Simulation summary

r2SCAN+rVV10 with HSE06 band edges predicts that Pnma Ca2Si(001) on P21/c La2SiO5(10-1) has a valence offset (film less substrate) of 4.31 eV and a conduction offset (film less substrate) of -1.25 eV.
r2SCAN+rVV10 with HSE06 band edges gives P6$_3$mc CdS(10$\bar{1}$0) with a P2$_1$/c SrNb$_2$O$_6$(101) overlayer a valence offset (film less substrate) of -1.97 eV and a conduction offset (film less substrate) of 0.35 eV.
r2SCAN+rVV10 predicts that BL ThTe$_2$I$_2$ (remark: this method failed a lab check: work of separation) has a work of separation of 0.216 J/m².
r2SCAN+rVV10 with HSE06 band edges gives Pnma SrGd$_2$O$_4$(001) with an Ia$\bar{3}$ Lu$_2$O$_3$(100) overlayer (remark: 4f levels left out) a valence offset (film less substrate) of -0.04 eV and a conduction offset (film less substrate) of 0.59 eV.
r2SCAN+rVV10 gives P$\bar{3}$m1 Sb$_2$Te(0001) on a Fd$\bar{3}$m La$_2$Zr$_2$O$_7$(110) substrate (remark: this method failed a lab check: work of separation) a work of separation of 0.28 J/m².
r2SCAN+rVV10 gives I4/mmm Pt$_2$Si(101) on a P$\bar{6}$m2 TaN(10$\bar{1}$0) substrate a work of separation of 1.40 J/m², a shortest distance across of 2.21 Å and a contact potential of -0.38 eV.
hybrid DFT (HSE06) predicts that Cl as an interstitial at the interface of Si0.75Ge0.25 on Si(001) (1.69×10¹⁴ per cm²) (remark: the alloy is an ordered stand-in) has a segregation energy (from the interior of Si) of -0.07 eV, a segregation energy (from the interior of Si0.75Ge0.25) of 0.00 eV and a partition energy (inside Si0.75Ge0.25 less inside Si) of -0.07 eV.
r2SCAN+rVV10 gives Re(0001) bonded to wolframite-type InTaO$_4$(010) (remark: this method failed a lab check: a work of adhesion's change between two substrates) a work of separation of 1.76 J/m², a work of adhesion (at most twice the metal's surface energy) of 1.76 J/m² and a contact angle of 117 degrees.
DFT (r2SCAN) predicts that the interface between crystalline NbW and a-Al$_2$O$_3$, with 2 interfacial O atoms per nm² (remark: a learned potential made the glass; this method failed its lab check) has an effective work function of 4.206 eV.
r2SCAN+rVV10 predicts that P4/nmm LaOF(001) on a Fm$\bar{3}$m HfN(100) substrate (remark: this method missed its lab check) has an electronic permittivity of the film along the normal of 3.15.
r2SCAN with HSE06 band edges gives crystalline Ti3ZrN4 on amorphous Al2O3 with 7 O/nm² between them (remark: a learned potential made the glass; doubtful) a hole barrier of 2.85 eV.
DFT (r2SCAN) predicts that a Zn/AlP(001) Schottky contact has an interface energy of 0.60 J/m².
r2SCAN+rVV10 gives I-42d CuInSe2(101) on I-42d AgGaSe2(101) (remark: not checked against measurements) a valence offset (film less substrate) of 0.55 eV and a conduction offset (film less substrate) of -0.25 eV.
r2SCAN+rVV10 with HSE06 band edges gives P6$_3$/mmc InGaO$_3$(11$\bar{2}$0) with a P$\bar{4}$m2 InGaAs$_2$(100) [zincblende (110)] overlayer a valence offset (film less substrate) of 3.07 eV and a conduction offset (film less substrate) of 0.33 eV.
r2SCAN+rVV10 gives CuZn(110) on BAs(110) (zinc blende structure) a spacing of 2.01 Å.
r2SCAN+rVV10 gives Bi(0001) bonded to GeO$_2$(100) (rutile type) a spacing of 2.80 Å.
r2SCAN+rVV10 with HSE06 band edges gives a P6$_4$22 TaSi$_2$(0001)/Pa$\bar{3}$ RuS$_2$(100) stack (remark: this method failed a lab check: a barrier's change between two metals on one substrate) an electron barrier of 0.07 eV and a hole barrier of 1.68 eV.
r2SCAN+rVV10 with HSE06 band edges predicts that Fm$\bar{3}$m SrTe(100) with a Pna2$_1$ CdP$_2$(100) overlayer has a valence offset (film less substrate) of 0.31 eV and a conduction offset (film less substrate) of 0.23 eV.
r2SCAN with HSE06 band edges gives the interface between Ru$_3$In and a-SiO$_2$ (remark: a learned potential made the glass; doubtful) a hole barrier of 5.045 eV.
r2SCAN+rVV10 predicts that Pm$\bar{3}$m SrTl(111) on a Pmmn Cu$_3$Al(001) substrate has a work of separation of 1.88 J/m², a shortest distance across of 2.64 Å and a contact potential of -1.34 eV.
DFT (r2SCAN) gives Ta5Si3 on ZnO(0001) an interface energy of 0.35 J/m².
r2SCAN+rVV10 predicts that Fm$\bar{3}$m ScSb(100) on a P3$_1$21 Te(10$\bar{1}$0) substrate (remark: this method failed a lab check: work of separation) has a work of separation of 0.53 J/m².
r2SCAN+rVV10 with HSE06 band edges predicts that Au(001) bonded to sinoite-type Si$_2$N$_2$O(110) has an electron barrier of 4.52 eV.
r2SCAN+rVV10 with HSE06 band edges predicts that a P$\bar{3}$m1 Ni$_2$In$_3$(0001)/Fm$\bar{3}$m AgCl(111) stack (remark: this method failed a lab check: a barrier's change between two metals on one substrate) has an electron barrier of 0.79 eV and a hole barrier of 1.57 eV.
r2SCAN+rVV10 with HSE06 band edges gives P63/mmc Cr2AlC(0001) on P3121 GeO2(10-11) (remark: this method failed a lab check: a barrier's change between two metals on one substrate) an electron barrier of 0.30 eV and a hole barrier of 5.13 eV.
r2SCAN+rVV10 with HSE06 band edges predicts that Ibam SiSe2(110) on C2/m In2Si2O7(110) has a valence offset (film less substrate) of 1.67 eV and a conduction offset (film less substrate) of -0.45 eV.
r2SCAN+rVV10 predicts that F$\bar{4}$3m SiGe(110) on an I4$_1$/amd HfSiO$_4$(101) substrate has a work of separation of 0.77 J/m², a shortest distance across of 1.76 Å and an interface dipole of 0.93 eV.
r2SCAN+rVV10 with HSE06 band edges gives an I4/mmm VNi$_3$(112)/Pna2$_1$ MgGeN$_2$(100) stack (remark: this method failed a lab check: a barrier's change between two metals on one substrate) an electron barrier of 1.38 eV and a hole barrier of 2.79 eV.
HSE06 with spin–orbit coupling predicts that Zn0.4375Cd0.375Mg0.1875S0.1875Te0.8125/Hg0.375Cd0.625S0.6875Te0.3125 on ZnTe(001) has an electron barrier from the first layer into the second of -1.173 eV, a hole barrier from the first layer into the second of 0.182 eV, a theoretical first layer's gap of 1.734 eV and a theoretical second layer's gap of 0.743 eV.
r2SCAN+rVV10 predicts that P$\bar{3}$m1 Pr$_2$O$_3$(0001) on a Cmm2 V$_2$MoO$_8$(100) substrate has a work of separation of 1.17 J/m², a shortest distance across of 1.75 Å and an interface dipole of -0.84 eV.
r2SCAN+rVV10 gives Fd-3m La2Hf2O7(110) on Fm-3m Pt(110) (remark: this method missed its lab check) an electronic permittivity of the film along the normal of 4.33.
r2SCAN with HSE06 band edges predicts that a PtSi/AlSb(001) Schottky contact (remark: this method failed a lab check: a barrier's change between two contacts on one III–V crystal; this method failed a lab check: a barrier's change between two nitrides or other such compounds on Si or Ge) has an electron barrier of 0.93 eV and a hole barrier of 0.64 eV.